First-principles data

rhombohedral BaCa2Ag9 (R-3m); DFT-r2SCAN; magnitude of CQ(Ca) 0.219 MHz; Ca NQR frequency ν_NQR (highest line) 0.047 MHz
tetragonal NbPt6Ga (P4/mmm); DFT-r2SCAN (remark: metallic, and in good metals electrons carry most of the heat); B/G ratio 2.78; vl 4.52 km/s; vt 2.23 km/s; average speed of sound 2.50 km/s; θ_Debye 299 K; lower limit of lattice thermal conductivity 0.81 W/mK